Calculated properties

Re3MoS4Te4 (space group #160) by PET-MAD-S 1.6 (machine-learned potential) -> shear modulus (Hill average) 32.76 GPa, Young's modulus (Hill average) 85.02 GPa, elastic constant C11 123.8 GPa, elastic constant C12 52.83 GPa, elastic constant C13 41.49 GPa, elastic constant C33 112.6 GPa